First-principles data

Ba6ZnSnON (space group #3) was studied in r2SCAN meta-GGA, where its mass density equals 5.17 g/cm3, its formation energy with respect to competing phases equals 46 meV/atom and its cohesive energy per atom equals 3.44 eV/atom. In experiments on CuSCN (phase not stated), the density is 2.84 g/cm³. Within r2SCAN meta-GGA, CuSCN (space group P63mc) is found to have a mass density of 2.98 g/cm3, a formation energy with respect to competing phases of 286 meV/atom and a cohesive energy per atom of 4.68 eV/atom.